Computed values

Calculations on a Zn atom (bonded to 4 O; 3.55 Å from the defect) at an O vacancy (charge 0; the missing O was bonded to 2 In, 1 Ga and 1 Zn; nearest metals Zn at 1.7 Å, Ga at 2.0 Å, In at 2.4 Å, In at 2.6 Å and Ga at 3.2 Å) in amorphous In-Ga-Zn-O (In:Ga:Zn = 4:1:1) with DFT (r2SCAN) (remark: not checked against measurements; a learned potential made the glass; with the core hole its sign may differ) yield a ΔEB(Zn 1s, initial state) with respect to the pristine-film Zn average of -0.29 eV and a ΔEB(Zn 1s, initial state) with respect to the same site in the defect-free cell of 0.02 eV.